Computed values

an adlayer of NH3 on Hf/N-terminated HfN(100), 1.03 nm² cell; rev-vdW-DF2 (remark: the program warned about an electronic state); work function (6.8 per nm²): 2.60 eV; mean Bader charge per adsorbate (6.8 per nm²): -0.18 e; work function (7.8 per nm²): 2.53 eV; mean Bader charge per adsorbate (7.8 per nm²): -0.18 e; work function (8.8 per nm²): 2.58 eV; mean Bader charge per adsorbate (8.8 per nm²): -0.17 e
layer of adsorbed C<sub>6</sub>H<sub>6</sub> on β-Mo<sub>2</sub>N(001) with mixed Mo/N termination, simulation cell of 1.08 nm² in the surface plane; rev-vdW-DF2 (remark: a forced packing, past saturation); work function (4.6 per nm²): 3.51 eV; mean Bader charge per adsorbate (4.6 per nm²): -0.53 e
pseudomorphic V on Ta(110), 3 monolayers; r2SCAN+rVV10; work function: 3.65 eV; shortest distance from the first layer to substrate Ta: 2.65 Å; Bader charge per atom of the first layer: 0.16 e; magnitude of the top layer's Hirshfeld spin moment per atom: 2.25 μB; top layer's d-band centre relative to the Fermi level: 0.77 eV
layer of N(CH<sub>3</sub>)<sub>2</sub> adsorbed on the silicon-terminated (210) face of TiSi (indexed with b < c < a), simulation cell of 0.97 nm² in the surface plane; rev-vdW-DF2; work function (1.0 per nm²): 3.94 eV; mean Bader charge per adsorbate (1.0 per nm²): -0.73 e; work function (2.1 per nm²): 3.53 eV; mean Bader charge per adsorbate (2.1 per nm²): -0.75 e; work function (3.1 per nm²): 3.63 eV; mean Bader charge per adsorbate (3.1 per nm²): -0.56 e